First-principles data

r2SCAN run on Si3N4 (P63/m), β-Si3N4-type structure, in biaxial tension in (10-10), equal strains in the plane, free along its normal finished: average biaxial true stress at 0.8% equibiaxial strain = 3.99 GPa, average biaxial true stress at 2% equibiaxial strain = 9.64 GPa, average biaxial true stress at 4% equibiaxial strain = 18.2 GPa, average biaxial true stress at 6% equibiaxial strain = 25.7 GPa, average biaxial true stress at 8% equibiaxial strain = 32.2 GPa, average biaxial true stress at 10% equibiaxial strain = 37.7 GPa